Calculated properties

Within WC, In2GaP3 (space group I-4m2) (-3% biaxial strain in the (110) plane) is found to have a hole eff. mass (directional harmonic avg.) of 0.151 m_0.

Cd2 Se1 Te1 (space group R3m) was studied in PBEsol, where its formation energy from the elements equals -0.45 eV atom⁻¹.

Ca1 O6 Sb1 Ta1 (space group F$\bar{4}$3m) was studied in PBEsol, where its volume per atom equals 13.4 Å^3/atom.

Si1 Te6 Ti2 (space group C2/m) (+2% biaxial strain in the (001) plane) was studied in rev-vdW-DF2, where its computed band gap equals 0.00 eV.